First-principles data

- monoclinic Li<sub>2</sub>Sr<sub>2</sub>ScAlN<sub>4</sub> in P2<sub>1</sub>, no. 4: r2SCAN meta-GGA total magnetic moment per atom 0.00 μB/atom
- monoclinic PbThO<sub>4</sub> in P2<sub>1</sub>/c, no. 14: HSE06+D3 total magnetic moment per atom 0.00 μB/atom
- tetragonal HgInP<sub>2</sub> in P-4m2, no. 115: r2SCAN+rVV10 total magnetic moment per atom 0.00 μB/atom
- Zr6Pb2C3Bi4 in C2/m: r2SCAN meta-GGA total magnetic moment per atom 0.00 μB/atom